Simulation summary

formula; case; theory; remark; result
a-HfO2 with a surface OH coverage of 6.7 per nm²; "reaction O-H* + ZrCl4 → O-ZrCl3* + HCl at a full inhibitor layer of butanethiol (bound by BuSH + OH* → C4H9S* + H2O; 3.3 per nm²), less one molecule per cell,, 1.19 nm² supercell, gas pressure 10 Pa"; transition-state theory on HSE06-D3(BJ)//r2SCAN+rVV10; "not checked against measurements; an unconfirmed saddle; one patch of a glass that a learned potential made; with estimated vibrations"; "Arrhenius Ea of the reaction from the adsorbed state at 250 °C 1.06 eV; common logarithm of the forward reaction rate coefficient (per second, from the adsorbed state) at 250 °C 2.9; log10 of the back-reaction rate constant in s⁻¹ at 250 °C 12.5; log10 of the reactive uptake coefficient at 250 °C 0.0"
methylated amorphous SiO2 (a model of SiOCH), with 2.8 Si-CH3 and 1.4 OH per nm²; reaction O-H* + NiCp2 → O-Ni(C5H5)* + CpH (NiCp2 = bis(cyclopentadienyl)nickel), 1.45 nm² cell, gas at 10 Pa; transition-state theory on HSE06-D3(BJ)//r2SCAN+rVV10; "r2SCAN+rVV10 missed its lab check on sticking probabilities; one patch of a glass that a learned potential made; the slab may have a lower form"; "Arrhenius Ea of the reaction from the adsorbed state at 250 °C 0.76 eV; common logarithm of the forward reaction rate coefficient (per second, from the adsorbed state) at 250 °C 4.7; log10 of the back-reaction rate constant in s⁻¹ at 250 °C 8.9; log10 of the reactive uptake coefficient at 250 °C -6.2"
clean TiN(100) surface; "reaction Ru(tmm)(CO)3 → Ru(tmm)(CO)2* + CO* (Ru(tmm)(CO)3 = tricarbonyl(trimethylenemethane)ruthenium) at a full inhibitor layer of iodoethane (bound by EtI → C2H5* + I*; 1.7 per nm²), 1.78 nm² supercell, gas pressure 10 Pa"; transition-state theory on r2SCAN+rVV10; "not checked against measurements; an unconfirmed saddle; its electronic state is in doubt; with estimated vibrations"; "Arrhenius Ea of the reaction from the adsorbed state at 250 °C 1.24 eV; log10(ν / s⁻¹) of the reaction out of the adsorbed state at 250 °C 13.1; common logarithm of the forward reaction rate coefficient (per second, from the adsorbed state) at 250 °C 1.1; log10 of the one-way (forward) rate per site in s⁻¹ at 250 °C, with no reverse reaction -0.4"